Simulation summary

Formula; Space group; System; Method; Remark; Result
aluminium; Fm-3m; unsupported (111) film with a thickness of 1.15 nm, made, 5 atomic planes, ordered array of 7.3 N adatoms per nm² on the upper surface; RPBE on rescaled r²SCAN geometries; this method missed its lab check on elements' work functions; (Φ_top + Φ_bottom)/2 3.65 eV
gaseous BCl2; -; name: boron dichloride; B2GP-PLYP-D3(BJ)//ωB97X-D3(BJ); -; adiabatic ionization energy 7.30 eV